Computed values

RPBE ΔSCF on r²SCAN+rVV10 geometries predicts that a C atom (bonded to 3 H and N; C-N 1.45 Å) of intact adsorbed HfCp(NMe2)3 on Mo(110), with half a layer of O in threefold hollows (2×1) (coverage 0.89 per nm²) (remark: not checked against measurements; at best metastable, as a reacted form is lower; the hole is probably overscreened in this small cell) has a C 1s core-level shift relative to C bonded to 3 H and N in gas-phase HfCp(NMe2)3, with the work function of the adsorbate-free surface added of -0.47 eV.